Calculated properties

Li2Ta2Ir3Al in R3m, No. 160 by DFT (PBE) -> ρ 13.84 g/cm^3, E_coh 6.22 eV per atom
K6AsI3 in P-31c, No. 163 by DFT (PBE) -> ρ 2.19 g/cm^3, E_coh 2.18 eV per atom
CaAgBi in P6_3mc, No. 186 by r2SCAN meta-GGA -> ρ 7.43 g/cm^3, E_compound − E_competing phases -26 meV per atom, E_coh 3.06 eV per atom
CaCdSn in P-62m, No. 189 by DFT (PBE) -> ρ 5.53 g/cm^3, E_coh 2.45 eV per atom, electronic DOS g(EF) 0.17 per eV per atom